Computed values

At the DFT-r2SCAN level, V5Fe in Cmmm shows a wavelength of the dip in reflectivity of 410 nm and a reflectance at the dip minimum of 54 %.
According to DFT-r2SCAN, Y2CrCoSi2C in Cm has a magnetization M of 0.2 μB per atom.